Calculations on substitutional rhodium on the barium site (RhBa) in rhombohedral BaTiO3 (space group R3m) with hybrid DFT (HSE06) (remark: less sure for a partly filled d or f shell; the host's gap is unsure) yield a (0/-1) CTL above the VBM of 2.76 eV and a (0/-1) CTL below the CBM of 1.39 eV. Calculations on substitutional antimony on the hafnium site (SbHf) in ordered Hf0.5Zr0.5O2 (space group Pc) (spin-polarized, total moment 1 μB at charge state -2 and 0 μB at charge state -3, not the lowest-energy structure but a metastable one at charge state -2) with DFT (r2SCAN) (remark: one charge is never the lowest (negative U); the same atoms are lower as another defect; this method missed its lab check) yield a (-2/-3) CTL above the VBM of 3.69 eV and a (-2/-3) CTL below the CBM of 0.78 eV. Calculations on substitutional silver on the silicon site (AgSi) in 3C-SiC (space group F-43m) (most stable configuration of each charge state) with DFT (r2SCAN) (remark: not checked against measurements) yield a (+1/0) CTL above the VBM of 0.20 eV, a d(E_T − E_V)/dp, +1/0 level of 3 meV/GPa and a linear pressure coefficient of E_CBM − ε(+1/0) of -6 meV/GPa. Calculations on C on O's site next to Si on Al's site in α-Al2O3 (space group R-3c) (in its lowest form at each charge) with hybrid DFT (HSE06) (remark: not checked against measurements) yield a (+1/0) CTL above the VBM of 3.09 eV, a d(E_T − E_V)/dp, +1/0 level of 2 meV/GPa and a linear pressure coefficient of E_CBM − ε(+1/0) of 50 meV/GPa. Calculations on interstitial Al in MgZn7Se8 (space group F-43m) (an ordered alloy) with r2SCAN with HSE06 band edges (remark: a lower state may be missing; the guest may have taken a host atom's site; an unsure finite-size correction; the host's gap may be too narrow) yield a (+3/+1) CTL above the VBM of 1.59 eV and a (+3/+1) CTL below the CBM of 0.90 eV. Calculations on Hf on Si's site next to interstitial Cu in alpha-quartz SiO2 (space group P3221) (in its lowest form at each charge) with hybrid DFT (HSE06) (remark: not checked against measurements) yield a (+2/+1) CTL above the VBM of 1.41 eV, a d(E_T − E_V)/dp, +2/+1 level of 82 meV/GPa and a linear pressure coefficient of E_CBM − ε(+2/+1) of 23 meV/GPa. With hybrid DFT (HSE06), we obtain for Ca on Ga's site next to P on N's site in wurtzite GaN (space group P63mc) (net spin 0 μB at charge +1 and 1 μB at charge 0, in a metastable form at charge 0) a (+1/0) CTL above the VBM of 1.21 eV and a (+1/0) CTL below the CBM of 2.00 eV. With hybrid DFT (HSE06), we obtain for substitutional nitrogen on the oxygen site (NO) in zircon (ZrSiO4) (net magnetization 1 μB (q = +4), 2 μB (q = +3)) (remark: it has rearranged away from the named sites; the same atoms are lower as another defect; one charge is never the lowest (negative U)) a (+4/+3) CTL above the VBM of 3.00 eV and a (+4/+3) CTL below the CBM of 3.46 eV. Calculations on complex of C_Te and an adjacent in-plane V_Te in a free-standing 2H-phase MoTe2 monolayer with hybrid DFT (HSE06) (remark: the defect holds the carrier little better than the perfect sheet does; such values missed their lab check) yield a (-1/-2) CTL above the VBM of 1.63 eV, a (-1/-2) CTL below the CBM of -0.06 eV and a defect level ε(-1/-2) with respect to the vacuum level of -3.58 eV. Calculations on C on O's site next to La on Hf's site in monoclinic HfO2 (space group P21/c) (on the O site with 3 Hf neighbours at a mean 2.08 Å, net spin 1 μB at charge +2 and 2 μB at charge +1, in a metastable form at charge +2) with DFT (r2SCAN) (remark: it has rearranged away from the named sites; one charge is never the lowest (negative U); this method missed its lab check) yield a (+2/+1) CTL above the VBM of 1.59 eV and a (+2/+1) CTL below the CBM of 2.99 eV. With DFT (r2SCAN), we obtain for Be on C's site next to O on C's site in C (space group Fd-3m) (net spin 0 μB at charge 0 and 1 μB at charge -1) (remark: this method missed its lab check) a (0/-1) CTL above the VBM of 1.71 eV and a (0/-1) CTL below the CBM of 2.65 eV. Calculations on substitutional iridium on the boron site (IrB) in c-BN with r2SCAN with HSE06 band edges (remark: spin-orbit coupling matters here, and is left out; less sure for a partly filled d or f shell; an unsure finite-size correction; the host's gap may be too narrow) yield a (+2/+1) CTL above the VBM of 1.82 eV and a (+2/+1) CTL below the CBM of 3.97 eV. With DFT (r2SCAN), we obtain for substitutional carbon on the nitrogen site next to substitutional hafnium on the aluminum site (CN–HfAl) in wurtzite AlN (space group P63mc) (most stable configuration of each charge state) (remark: not checked against measurements) a (+1/0) CTL above the VBM of 0.57 eV, a d(E_T − E_V)/dp, +1/0 level of 1 meV/GPa and a linear pressure coefficient of E_CBM − ε(+1/0) of 41 meV/GPa. With DD-r2SCAN, we obtain for substitutional iron on the gallium site next to substitutional magnesium on the gallium site (FeGa–MgGa) in monoclinic Ga2O3 (most stable configuration of each charge state) (remark: not checked against measurements) a (+1/0) CTL above the VBM of 0.97 eV, a d(E_T − E_V)/dp, +1/0 level of 16 meV/GPa and a linear pressure coefficient of E_CBM − ε(+1/0) of 29 meV/GPa. Calculations on Ca on In's site in InAlP2 (space group P-4m2) with r2SCAN with HSE06 band edges + a polaron self-interaction correction (remark: may be too deep; this method missed its lab check) yield a (0/-1) CTL above the VBM of 0.35 eV and a (0/-1) CTL below the CBM of 1.92 eV.